A freestanding 1.15 nm thick membrane with (111) surface orientation, made of Al (Fm-3m) (5 layers of atoms, upper face decorated with ordered chlorine adatoms (7.3 nm⁻²), J ∥ [1-21], T = 300 K) was studied in RPBE on rescaled r²SCAN geometries (remark: not checked against measurements; the adsorbed atoms are so close that they probably repel and overlap), where its ballistic Landauer conductance per width equals 14.2 G₀/nm, its specific ballistic conductance Gb/A equals 0.939 ×10¹⁵ S/m², its ballistic conductance per area normalized to the bulk value equals 0.633, its relative conductivity σ/σ_bulk (constant-τ approximation, same τ for both) equals 0.399 and its G_bal/G_bal,clean along the same crystal direction equals 0.682.
A freestanding 3.08 nm thick membrane with (100) surface orientation, made of Ag (Fm-3m) (15 ML, T = 300 K, I ∥ [001]) was studied in DFT (r2SCAN) (remark: not checked against measurements), where its ballistic Landauer conductance per width equals 32.7 G₀/nm, its specific ballistic conductance Gb/A equals 0.823 ×10¹⁵ S/m², its ballistic conductance per area normalized to the bulk value equals 0.961 and its relative conductivity σ/σ_bulk (constant-τ approximation, same τ for both) equals 0.917.
Within RPBE on rescaled r²SCAN geometries, a freestanding 1.16 nm thick membrane with (100) surface orientation, made of Ir (Fm-3m) (6 layers of atoms, upper face decorated with ordered oxygen adatoms (6.7 nm⁻²), J ∥ [001], T = 300 K) (remark: not checked against measurements) is found to have a ballistic Landauer conductance per width of 19.7 G₀/nm, a specific ballistic conductance Gb/A of 1.31 ×10¹⁵ S/m², a ballistic conductance per area normalized to the bulk value of 0.650, a relative conductivity σ/σ_bulk (constant-τ approximation, same τ for both) of 0.379 and a G_bal/G_bal,clean along the same crystal direction of 0.763.
A freestanding 1.1 nm thick membrane with (100) surface orientation, made of CoSi (P213) (20 at. layers, each face Co/Si-term. and cut 0.87 Å above next Co/Si layer, ordered H(ads) on top face, 5.2 at./nm², T = 300 K, I ∥ higher-conductance in-plane <100>) was studied in PBEsol on rescaled r²SCAN geometries (remark: not checked against measurements; functionals differ widely on its moments), where its width-normalized ballistic conductance at ΔEF = -0.2 eV equals 4.03 G₀/nm, its width-normalized ballistic conductance at ΔEF = -0.1 eV equals 3.46 G₀/nm, its width-normalized ballistic conductance at ΔEF = +0.1 eV equals 4.01 G₀/nm and its width-normalized ballistic conductance at ΔEF = +0.2 eV equals 3.74 G₀/nm.